formula & method & remark & energy of the Ru_Rh–v_Rh pair above the most favourable Ru configuration there [eV] \\
\hline
ruthenium diffusion in bulk face-centered cubic rhodium & r2SCAN meta-GGA & this method missed its lab check; not relaxed in its magnetic state & 1.79 \\